First-principles data

Task: estimate the r²SCAN result for a neutral N vacancy (next to 6 Mo) in WMo3N4 (space group P-3m1) (32-atom cell).
Answer: avg. 1NN radial relaxation around the defect (+ outward, − inward) -0.017 angstrom and greatest distance moved by any host atom 0.073 angstrom

Task: estimate the r2SCAN+D3(BJ) result for a neutral W vacancy (site 2 of 2) in NbW2MoS8 (space group Pmm2) (24-atom cell).
Answer: avg. 1NN radial relaxation around the defect (+ outward, − inward) 0.045 angstrom and greatest distance moved by any host atom 0.099 angstrom

Q: What does GGA-PBE give for a neutral O vacancy (site 2 of 8) in SiO2 (space group P1) (24-atom cell)?
A: The avg. 1NN radial relaxation around the defect (+ outward, − inward) is -0.235 angstrom and the greatest distance moved by any host atom is 0.351 angstrom.

Task: estimate the r²SCAN result for a neutral N vacancy in ZrTiN2 (space group P3m1) (36-atom cell).
Answer: avg. 1NN radial relaxation around the defect (+ outward, − inward) 0.047 angstrom and greatest distance moved by any host atom 0.154 angstrom

Q: What does PBE+D3(BJ) give for neutral antisite S on the W sublattice in WMo3S7Se (space group P3m1) (supercell size: 48 atoms)?
A: The avg. 1NN radial relaxation around the defect (+ outward, − inward) is 0.018 angstrom and the greatest distance moved by any host atom is 0.064 angstrom.

Task: estimate the GGA-PBEsol result for neutral antisite Bi on the Ni sublattice (next to 3 Au, 3 Bi, 2 In and 3 Ni) in Ni2AuInBi (space group P3m1) (supercell size: 30 atoms).
Answer: avg. 1NN radial relaxation around the defect (+ outward, − inward) 0.167 angstrom and greatest distance moved by any host atom 0.424 angstrom

Q: What does r²SCAN give for a neutral vacant O site (next to 1 Ge, 1 Hf and 1 Ti) in HfTiGe2O8 (space group Immm) (supercell size: 36 atoms)?
A: The avg. 1NN radial relaxation around the defect (+ outward, − inward) is -0.125 angstrom and the greatest distance moved by any host atom is 0.631 angstrom.

Task: estimate the GGA-PBEsol result for a neutral vacant Co site in CoCu5 (space group R-3m) (supercell size: 24 atoms).
Answer: avg. 1NN radial relaxation around the defect (+ outward, − inward) -0.149 angstrom and greatest distance moved by any host atom 0.286 angstrom

Q: What does GGA-PBEsol give for a neutral As-on-In antisite (next to 3 As and 1 P) in In3P2As (space group P3m1) (24-atom cell)?
A: The avg. 1NN radial relaxation around the defect (+ outward, − inward) is -0.022 angstrom and the greatest distance moved by any host atom is 0.026 angstrom.

Q: What does rev-vdW-DF2 give for a neutral Ge vacancy in Ge2As2Te5 (space group P-3m1) (36-atom cell)?
A: The avg. 1NN radial relaxation around the defect (+ outward, − inward) is -0.028 angstrom and the greatest distance moved by any host atom is 0.364 angstrom.

Task: estimate the GGA-PBE result for neutral antisite As on the Ca sublattice in CaInAl2As (space group P3m1) (supercell size: 30 atoms).
Answer: avg. 1NN radial relaxation around the defect (+ outward, − inward) -0.118 angstrom and greatest distance moved by any host atom 0.268 angstrom

Q: What does GGA-PBEsol give for a neutral Ga vacancy in In3GaPAs3 (space group R3m) (32-atom cell)?
A: The avg. 1NN radial relaxation around the defect (+ outward, − inward) is -0.183 angstrom and the greatest distance moved by any host atom is 0.794 angstrom.

Task: estimate the r²SCAN result for a neutral vacant Zr site in Zr2CS MAX phase (supercell size: 32 atoms).
Answer: avg. 1NN radial relaxation around the defect (+ outward, − inward) 0.125 angstrom and greatest distance moved by any host atom 0.125 angstrom

Task: estimate the r²SCAN result for a neutral Li vacancy in LiC (space group Immm) (32-atom cell).
Answer: avg. 1NN radial relaxation around the defect (+ outward, − inward) 0.061 angstrom and greatest distance moved by any host atom 0.234 angstrom

Task: estimate the r2SCAN+D3(BJ) result for a neutral vacant Se site (site 1 of 2) in Hf3SSe2Te3 (space group P3m1) (supercell size: 36 atoms).
Answer: avg. 1NN radial relaxation around the defect (+ outward, − inward) 0.025 angstrom and greatest distance moved by any host atom 0.029 angstrom

Task: estimate the GGA-PBEsol result for a neutral vacant Ga site (site 1 of 3) in InGa5As6 (space group Pmm2) (supercell size: 24 atoms).
Answer: avg. 1NN radial relaxation around the defect (+ outward, − inward) -0.289 angstrom and greatest distance moved by any host atom 0.369 angstrom

Q: What does GGA-PBEsol give for neutral antisite Al on the Ga sublattice in Ga3AlN4 (space group P-43m) (supercell size: 32 atoms)?
A: The avg. 1NN radial relaxation around the defect (+ outward, − inward) is -0.048 angstrom and the greatest distance moved by any host atom is 0.048 angstrom.

Q: What does rev-vdW-DF2 give for a neutral Se vacancy (site 6 of 7) in W2Mo2Se7Te (space group Pm) (24-atom cell)?
A: The avg. 1NN radial relaxation around the defect (+ outward, − inward) is -0.058 angstrom and the greatest distance moved by any host atom is 0.138 angstrom.

Q: What does GGA-PBE give for a neutral F vacancy in Rb2IrF6 (space group P-3m1) (27-atom cell)?
A: The avg. 1NN radial relaxation around the defect (+ outward, − inward) is 0.026 angstrom and the greatest distance moved by any host atom is 0.463 angstrom.

Q: What does GGA-PBE give for neutral antisite Cd on the Mg sublattice in Cd4Mg2S3Se3 (space group P-3m1) (supercell size: 36 atoms)?
A: The avg. 1NN radial relaxation around the defect (+ outward, − inward) is 0.072 angstrom and the greatest distance moved by any host atom is 0.077 angstrom.

Q: What does GGA-PBE give for a neutral vacant Ti site (10-fold site) in Ti2Ni2AlP (space group R3m) (supercell size: 24 atoms)?
A: The avg. 1NN radial relaxation around the defect (+ outward, − inward) is -0.032 angstrom and the greatest distance moved by any host atom is 0.336 angstrom.

Task: estimate the DFT-LDA result for a neutral vacant Al site (site 5 of 5) in GaAl5N6 (space group Cm) (supercell size: 36 atoms).
Answer: avg. 1NN radial relaxation around the defect (+ outward, − inward) 0.196 angstrom and greatest distance moved by any host atom 0.214 angstrom

Task: estimate the r²SCAN result for a neutral vacant Mn site in galaxite (MnAl2O4) (supercell size: 28 atoms).
Answer: avg. 1NN radial relaxation around the defect (+ outward, − inward) 0.071 angstrom and greatest distance moved by any host atom 0.161 angstrom

Task: estimate the GGA-PBEsol result for neutral antisite Nb on the Ta sublattice in HfTa2NbC4 (space group I4/mmm) (supercell size: 32 atoms).
Answer: avg. 1NN radial relaxation around the defect (+ outward, − inward) 0.012 angstrom and greatest distance moved by any host atom 0.013 angstrom

Q: What does GGA-PBEsol give for neutral antisite Ga on the P sublattice (site 3 of 5) in Ga6P5As (space group P3m1) (supercell size: 36 atoms)?
A: The avg. 1NN radial relaxation around the defect (+ outward, − inward) is 0.057 angstrom and the greatest distance moved by any host atom is 0.088 angstrom.

Q: What does GGA-PBEsol give for a neutral Ti vacancy (site 1 of 2) in ZrTi3Si8 (space group Cm) (24-atom cell)?
A: The avg. 1NN radial relaxation around the defect (+ outward, − inward) is -0.067 angstrom and the greatest distance moved by any host atom is 0.143 angstrom.

Task: estimate the GGA-PBEsol result for a neutral vacant Te site in antifluorite Rb2Te (space group Fm-3m) (supercell size: 24 atoms).
Answer: avg. 1NN radial relaxation around the defect (+ outward, − inward) 0.061 angstrom and greatest distance moved by any host atom 0.061 angstrom

Q: What does GGA-PBE give for a neutral K vacancy in NaKCl2 (space group R-3m) (28-atom cell)?
A: The avg. 1NN radial relaxation around the defect (+ outward, − inward) is 0.123 angstrom and the greatest distance moved by any host atom is 0.139 angstrom.

Q: What does PBE+D3(BJ) give for a neutral Ti vacancy (site 2 of 2) in HfZrTi2S8 (space group P3m1) (36-atom cell)?
A: The avg. 1NN radial relaxation around the defect (+ outward, − inward) is -0.194 angstrom and the greatest distance moved by any host atom is 0.859 angstrom.

Task: estimate the GGA-PBE result for a neutral vacant La site in LaRuSi (space group P4/nmm) (supercell size: 24 atoms).
Answer: avg. 1NN radial relaxation around the defect (+ outward, − inward) -0.016 angstrom and greatest distance moved by any host atom 0.052 angstrom

Task: estimate the PBE+D3(BJ) result for a neutral vacant Se site in Hf3S5Se (space group P3m1) (supercell size: 36 atoms).
Answer: avg. 1NN radial relaxation around the defect (+ outward, − inward) 0.045 angstrom and greatest distance moved by any host atom 0.046 angstrom

Q: What does PBE+D3(BJ) give for a neutral vacant S site (next to 3 Ta) in TaWS4 (space group P-6m2) (supercell size: 24 atoms)?
A: The avg. 1NN radial relaxation around the defect (+ outward, − inward) is 0.144 angstrom and the greatest distance moved by any host atom is 0.303 angstrom.